tetragonal MgNa7PdSr in P4mm / r2SCAN, from the optical spectrum / plasma energy of the free electrons 4.53 eV
RbB4N4 in P-6m2 / r2SCAN+rVV10, from the optical spectrum / plasma energy of the free electrons 2.60 eV
trigonal C3Cl8Hf3TaV3 in P3m1, wavelength: 555, thickness: 200 / r2SCAN, from the optical spectrum / plasma energy of the free electrons 2.00 eV
orthorhombic La2O2Te5 in Cmcm / r2SCAN, from the optical spectrum / plasma energy of the free electrons 6.80 eV
tetragonal AsCuLuO in P4/nmm / r2SCAN, from the optical spectrum / plasma energy of the free electrons 3.78 eV
monoclinic C3N4Zr8 in C2/m / r2SCAN, from the optical spectrum / plasma energy of the free electrons 3.65 eV
trigonal Cl2GaHf2InN2 in P-3, wavelength: 633, thickness: 10 / r2SCAN+rVV10, from the optical spectrum / plasma energy of the free electrons 3.59 eV
tetragonal BIrNa3 in P4/nmm / r2SCAN, from the optical spectrum / plasma energy of the free electrons 4.36 eV
cubic LuSbSe7Y6 in F-43m / r2SCAN, from the optical spectrum / plasma energy of the free electrons 3.68 eV
tetragonal Ga3Pt12Sb in P4/mmm / r2SCAN, from the optical spectrum / plasma energy of the free electrons 2.32 eV
cubic N3OSc4 in Pm-3m / r2SCAN, from the optical spectrum / plasma energy of the free electrons 4.54 eV
BaNiH3 in Pm-3m / r2SCAN, from the optical spectrum / plasma energy of the free electrons 3.40 eV